Computed values

| formula | symmetry | functional | remark | result |
|---|---|---|---|---|
| URh2Ge2 | P4/nmm | r2SCAN meta-GGA | - | maximum spin moment within an atomic sphere 2.45 μB |
| rhombohedral AcFe3(BO3)4 | R32 | r2SCAN+U shifted to the HSE06 gap | - | direct absorption edge (α = 1 μm⁻¹) 3.75 eV; calculated energy difference ΔE (absorption onset minus band gap) 0.11 eV; direct absorption edge (α = 10 μm⁻¹) 4.16 eV; absorption coefficient at 589 nm from direct transitions 0.00 per μm; photovoltaic efficiency limit of a 0.5 μm film from direct optical transitions 0.4 % |
| MgTiNi2Sn2 | R3m | r2SCAN meta-GGA | - | average atomic basin volume of magnesium from Bader analysis 6.1 Å3; average atomic basin volume of titanium from Bader analysis 11.4 Å3; average atomic basin volume of nickel from Bader analysis 19.0 Å3; average atomic basin volume of tin from Bader analysis 26.1 Å3 |
| orthorhombic NaHgAsO4 | Cmcm | r2SCAN meta-GGA | - | average volume per atom 14 A^3/atom |
| C10H12Br6N4O | Fdd2 | r2SCAN+rVV10 | - | N 2p orbital occupancy per atom 3.7; mean energy of the filled nitrogen 2p states measured from the valence band edge -6.04 eV; Br 4p orbital occupancy per atom 5.2; mean energy of the filled bromine 4p states measured from the valence band edge -1.32 eV |
| orthorhombic Ir2CuAl8 | Immm | r2SCAN meta-GGA | - | average volume per atom 15 A^3/atom |
| monoclinic Mg2Ag6Zn3 | C2/m | r2SCAN meta-GGA | - | intensity reflection coefficient at 450 nm 70 %; intensity reflection coefficient at 550 nm 67 %; intensity reflection coefficient at 633 nm 75 %; intensity reflection coefficient at 650 nm 76 % |
| orthorhombic CoPd2Te2 | Ibam | r2SCAN meta-GGA | metallic, and in good metals electrons carry most of the heat | K/μ 2.45; longitudinal wave velocity 4.00 km s⁻¹; transverse wave speed cT 2.06 km s⁻¹; mean sound speed 2.31 km s⁻¹; Debye temperature TD 260 K; amorphous limit of the lattice thermal conductivity 0.65 W/(m·K) |